Simulation summary

We ran r2SCAN on Ba8Ca3Nb5O24 (space group I4/mmm, No. 139) and found that its particle elongation (Gibbs–Wulff construction) is 1.1, its Wulff shape flatness is 1, its area fraction of the dominant facet family in the Wulff shape is 40 %, its Wulff-shape surface energy Σγ_hkl A_hkl/ΣA_hkl is 0.98 J/m², its ΔEf (5 nm particle) is -3.052 eV per atom and its Wulff shape sphericity Ψ is 0.96.

We ran the study of doping limits (r²SCAN, against HSE06's band edges) on InAlP2 (space group P-4m2) and found that its n-type doping limit below the conduction band minimum is -0.26 eV, its lowest Fermi level attainable by p-type doping, referenced to the VBM is -0.17 eV and its max(n-type doping limit below CBM, p-type doping limit above VBM) is -0.17 eV.

We ran r²SCAN+rVV10 on SmInS3 (space group Pnma) and found that its shear modulus G is 42 GPa and its Young modulus is 109 GPa.

When a (010)-oriented ordered Mg0.75Cd0.25Se surface (space group Pmn21, No. 31) is calculated with r²SCAN+rVV10, the surface energy γ is 0.53 J/m².